Calculations on a (1 0 0)-oriented surface of AlZnBaSi2 (I-4m2, tetragonal) (6.7 Å film) with r2SCAN yield a work function of 3.40 eV.